Calculated properties

Formula  Symmetry  Theory  B$_{0}$ [GPa]
HgGa$_{2}$SnAs$_{4}$  I$\bar{4}$2m, no. 121  PET-MAD-S 1.6 (machine-learned potential)  59